Computed values

r2SCAN with a full core hole run on amorphous InGaZnO4 of low density (5.53 g/cm³), O atom (neighbours Zn at 1.92 Å (which has 4 O), Zn at 1.96 Å (4 O), Zn at 2.01 Å (4 O), Ga at 2.08 Å (5 O)), defect-free, quenched sample 6, 1 eV broadening, energy scale calibrated to ZnO's measured peak (remark: not checked against measurements; a learned potential made the glass) finished: O K-edge absorption cross section at the 1st of 3 peaks = 1.23 Mb, O K-edge XAS peak cross-section (peak 2 of 3) = 0.78 Mb, O K-edge XAS peak height (absolute cross section, 3rd of 3 peaks) = 0.54 Mb